Simulation summary

a bilayer of GaSe-type GaInS2 (S-In-Ga-S from the bottom) on SnS2 midway between AbC AbbA and AbC BccB stacking (atomic planes listed from the bottom, A/B/C for anions, layers strained to share one in-plane unit cell) was studied in HSE06-D3(BJ) on r²SCAN+rVV10 geometries (remark: not checked against measurements; sensitive to the layer spacing, which this method didn't relax), where its energy relative to AbC AbbA stacking equals 21.92 meV per unit cell.
Within rev-vdW-DF2, a bilayer of GaSe-type GaInS2 (S-Ga-In-S from the bottom) on PtSe2 in AbC CaaC stacking (atomic planes listed from the bottom, A/B/C for anions, layers strained to share one in-plane unit cell) (remark: not checked against measurements; sensitive to the choice of valence shells) is found to have an energy relative to AbC AbbA stacking of 87.39 meV per unit cell and a perpendicular distance between facing atomic planes of neighbouring layers of 3.742 Å.
Within LDA, a parallel bilayer of GaSe-type AlSe on HfSe2 in AbC CaaC stacking (atomic planes listed from the bottom, A/B/C for anions, layers strained to share one in-plane unit cell) (remark: not checked against measurements) is found to have an energy relative to AbC AbbA stacking of 67.96 meV per unit cell, a perpendicular distance between facing atomic planes of neighbouring layers of 3.648 Å and a potential step (top vacuum minus bottom vacuum) of 168.4 mV.
Within r²SCAN+rVV10, a parallel bilayer of GaSe-type AlSe on SnS2 with its upper layer shifted 5/12 of the cell's long diagonal from AbC CaaC stacking (sites lettered from the bottom, anions in capitals, strained to a common lattice, AbC AbbA is at 1/3) (remark: not checked against measurements) is found to have an energy relative to AbC AbbA stacking of 8.04 meV per unit cell, a perpendicular distance between facing atomic planes of neighbouring layers of 3.269 Å and a potential step (top vacuum minus bottom vacuum) of 81.7 mV.
Within r²SCAN+rVV10, a parallel bilayer of GaSe-type AlS on PtS2 with its upper layer shifted 5/6 of the cell's long diagonal from AbC CaaC stacking (sites lettered from the bottom, anions in capitals, strained to a common lattice, AbC AbbA is at 1/3) (remark: not checked against measurements) is found to have an energy relative to AbC AbbA stacking of 41.54 meV per unit cell, a perpendicular distance between facing atomic planes of neighbouring layers of 3.491 Å and a potential step (top vacuum minus bottom vacuum) of 96.2 mV.
a bilayer of GaSe-type Ga2SSe (S-Ga-Ga-Se from the bottom) on PtSe2 in AbC CaaC stacking (atomic planes listed from the bottom, A/B/C for anions, layers strained to share one in-plane unit cell) was studied in rev-vdW-DF2 (remark: not checked against measurements; sensitive to the choice of valence shells), where its energy relative to AbC AbbA stacking equals 80.65 meV per unit cell and its perpendicular distance between facing atomic planes of neighbouring layers equals 3.756 Å.